| Formula | System | Method | Remark | Minimum segregation energy over all sites, relative to a substitutional site in bulk Rh (negative if bound) [eV] |
|---|---|---|---|---|
| Nb-doped Σ3 (112)[1-10] symmetric tilt grain boundary of fcc Rh | one impurity atom per 0.71 nm² | r2SCAN | this method missed its lab check | 0.08 |